Compound, Symmetry, Functional, Result
ZrPd2Te3, "P2_1/m, #11", r2SCAN+rVV10, permittivity at 633 nm (ε1) 8.2; permittivity at 633 nm (ε2) 6.5
AlIn2N3, "Cmc2_1, #36", r2SCAN, electron density of states mass 0.16 m_e; effective density of conduction states at 300 K 1.6e+18 per cm³; distance to the next conduction band 2.63 eV; hole mass 1.8 m_e; hole density of states mass 2.5 m_e; effective density of valence states at 300 K 9.7e+19 per cm³